At the HSE06+D3 level, cubic (NH4)8Ti(TeBr6)3Br6 (Pm-3m) shows a theoretical band gap of 2.22 eV.
According to HSE06, tetragonal Ir4Si5 (P-4c2) has a theoretical band gap of 0.70 eV.